interstitial O near the interface of amorphous Al2O3 on amorphous SiO2, 0.7 Å into the amorphous SiO2 from interface 2, bonded to 1 Al + 1 Si at charge +1, bonded to 1 Al + 1 Si at charge -2 | HISS (remark: one site in one model; the defect moves or rebonds away from this site; its depth differs with its charge; the same calculation in HSE06 missed its lab check) | defect level (0/-1) above EV of a-Al₂O₃ 2.57 eV | defect level (-1/-2) above EV of a-Al₂O₃ 2.67 eV